Calculated properties

compound & symmetry & method & theoretical band gap [eV] \\
\hline
tetragonal AsBr2Cd4Sb & I-4, tetragonal & HSE06 & 1.25 \\